Computed values

clean Ru(0001) surface, C atom (bonded to 3 H and S) of intact adsorbed MeSH, at a coverage of 0.99/nm² by RPBE ΔSCF on r2SCAN+rVV10 geometries (remark: its lab check passed, but had no case like this; at best metastable, as a reacted form is lower) → C 1s core-electron binding energy (CEBE) from E_F on a scale anchored to one measured line 284.94 eV
unsaturated bond on a Ga atom bonded to three N atoms, close to the interface of SiO2 on the polar faces of GaN, 0.7 Å into the GaN from interface 1, the Ga face, (0001), of GaN against SiO2, total charge 0, reaction: Ga• + H2O → Ga-OH + H by r2SCAN+rVV10 (remark: one path at one site in one model; the released atom ends up bonded, not free; may include a change elsewhere in the stack; not checked against measurements) → energy of the reaction-path starting point relative to the neutral dangling bond and H2O at infinite separation -1.65 eV, apparent reaction barrier measured from the isolated neutral dangling bond and gaseous H2O -0.10 eV
gas-phase silylation WH2Cp2 + SiH2Cl2 → WH(SiHCl2)Cp2 + H2 by transition-state theory with Eckart tunneling on PW6B95-D3(BJ)//ωB97X-D3(BJ) (remark: not checked against measurements) → log₁₀[k_∞(100 °C)/(cm³ molec⁻¹ s⁻¹)] -32.5, log₁₀[k_∞(200 °C)/(cm³ molec⁻¹ s⁻¹)] -29.0, log₁₀[k_∞(300 °C)/(cm³ molec⁻¹ s⁻¹)] -26.6, log₁₀[k_∞(400 °C)/(cm³ molec⁻¹ s⁻¹)] -24.8
reaction Cu(iPr-amd)* → Cu(CH3CH(CH2)NC(CH3)NCH(CH3)CH3)* + H* on Al-terminated θ-CuAl2(001) precovered with 15.9 Al per nm², 1.83 nm² cell, iPr-amd: N,N'-diisopropylacetamidinate by optB88-vdW//rev-vdW-DF2 (remark: the same calculation in rev-vdW-DF2 missed its lab check on clean surfaces' barriers) → reaction barrier measured from the adsorbed reactant 2.07 eV, transition-state energy relative to the gas-phase reactant -2.63 eV
gas-phase DEA channel SnF2(OH)2 + e⁻ → SnF2(OH) + OH⁻ by PBE0-D3(BJ)//ωB97X-D3(BJ) (remark: not checked against measurements) → minimum energy thermochemically required for the reaction at 0 K 1.95 eV
isolated Al adatom at an Si-alloyed A-type step edge on Al(111) (Si in alternate edge sites) by transition-state theory on r2SCAN+rVV10 (remark: this method missed its lab check on barriers; the adatom is metastable, as it's lower once it enters or rearranges the surface; the added element's arrangement is assumed) → single-path hop rate of a step-attached adatom along the step foot at 25 °C 15000 s⁻¹, single-path hop rate of a step-attached adatom along the step foot at 100 °C 820000 s⁻¹, single-path hop rate of a step-attached adatom along the step foot at 250 °C 8e+07 s⁻¹, single-path hop rate of a step-attached adatom along the step foot at 400 °C 1e+09 s⁻¹
amorphous SiO2 (1.4 free OH per nm²), ligand transfer O* + CCl4 → O-CCl3* + Cl*, which hands Cl to a top Si atom (originally bonded to 4 O), in-plane supercell area: 1.45 nm2 by r2SCAN+rVV10 (remark: one patch of a glass that a learned potential made; the saddle may be that of another motion; the site is in a strained three-membered ring; the surface is metastable, as it has a lower form) → Bader atomic charge of the reacting silicon atom in the transition-state structure 3.28 e, Bader atomic charge of the reacting oxygen atom in the transition-state structure -1.64 e, Bader atomic charge of the reacting carbon atom in the transition-state structure 0.51 e, Bader atomic charge of the reacting chlorine atom in the transition-state structure -0.79 e
CH3N(CH3)CH2CHN(CH3)CH3(ads) → CH3N(CH3)CHCHN(CH3)CH3(ads) + H(ads) on Ni-terminated δ-Ni2Si(100) (axes b < a < c) by rev-vdW-DF2 → C–H distance in the transition state, breaking bond 1.49 Å, magnitude of the imaginary frequency at the transition state in the rigid-slab approximation 895 1/cm, total net Bader charge of the adsorbed species in the TS geometry 0.02 e, ZPE correction to the forward barrier -0.20 eV
F_Mo in Mo(100) (site depth 3.0 Å), optimized geometry has F off its nominal site by BEEF-vdW on rescaled rev-vdW-DF2 geometries (remark: the same calculation in rev-vdW-DF2 missed its lab check on pure metals) → incorporation energy of F in place of Mo (F supplied by gaseous HF minus ½ H2, displaced atom going to crystalline Mo) 3.54 eV, energy change on moving the impurity to this site from an equivalent site 4.6 Å below the surface -0.65 eV
unsupported (110) nanosheet comprising 8 cationic layers of t-ZrO2 (P42/nmc), indexed in a 3.6 × 3.6 × 5.2 Å basis, double-sided H2O adsorption, 2 per side per 26 Å² cell by r2SCAN+rVV10 (remark: not checked against measurements) → cation interlayer distance d_1,2, counted from the surface and averaged over the two sides of the slab 2.542 Å, cation interlayer distance d_2,3, counted from the surface and averaged over the two sides of the slab 2.538 Å, cation interlayer distance d_3,4, counted from the surface and averaged over the two sides of the slab 2.545 Å, cation interlayer distance d_4,5, counted from the surface and averaged over the two sides of the slab 2.542 Å
Rh interstitial in a-Ru50Zr50, relaxation started from the biggest holes in the network, averaged over sites by DFT (r2SCAN) (remark: a learned potential made the glass) → Q_B(Rh) at the TS of the lowest-E_a hop -1.31 e, volume enclosed by the zero-flux surfaces around Rh at the lowest-barrier hop's saddle point 21.0 Å3, magnetic moment of Rh at the easiest hop's saddle 0.0 μB, distance from Rh to its nearest atom at the easiest hop's saddle 2.50 Å
platinum (Fm-3m), substitutional Se on the Pt site at the (111) intrinsic stacking fault by RPBE on r2SCAN geometries (remark: not checked against measurements; a lower structure may be missing; may be too low, as whole planes slid) → ΔE_seg (site adjacent to the fault plane, nearest position, negative = segregation favored) -0.635 eV
clean TiN(100), reaction SiMe3(NMe2) → C5H14NSi* + H* (by C-H scission, on the surface's metal atoms; SiMe3(NMe2) = (dimethylamino)trimethylsilane), 1.16 nm² periodic slab model by rev-vdW-DF2//r2SCAN+rVV10 (remark: r2SCAN+rVV10 missed its lab check on barriers) → surface reaction barrier starting from the adsorbed state 1.55 eV, E_TS relative to the separated reactants 0.57 eV
sapphire (alumina), ruthenium in an interstitial position (Ru_i), total magnetic moment 1 μB for q = -1 and 0 μB for q = -2 by HISS (remark: one charge is never the lowest (negative U); such values missed their lab check) → E(q = -1, R_eq of q = -2) − E(q = -1, R_eq of q = -1) 1.82 eV, Huang–Rhys factor S for relaxation in charge state -1 from the geometry of charge state -2 54, effective phonon energy at charge -1, -1/-2 configuration coordinate 28 meV, E(q = -2, R_eq of q = -1) − E(q = -2, R_eq of q = -2) 1.91 eV, Huang–Rhys factor S for relaxation in charge state -2 from the geometry of charge state -1 45, effective phonon energy at charge -2, -1/-2 configuration coordinate 37 meV
amorphous indium gallium zinc oxide with an atomic ratio of In:Ga:Zn = 1:2:1, In atom (bonded to 5 O at 2.05 to 2.26 Å), no defects, quench #2 by LAK on r2SCAN geometries (remark: such values missed their lab check, which had only other elements; a learned potential made the glass) → ¹¹⁵In quadrupole coupling C_Q (eQV_zz/h) -266 MHz
monoclinic HfO2 (P21/c), Nb on Hf's site, net spin 0 μB at charge +1 and 1 μB at charge 0 by DFT (r2SCAN) → configuration coordinate displacement ΔQ for the +1/0 transition 1.35 amu^½ Å, maximum atomic displacement between charge states +1 and 0 0.10 Å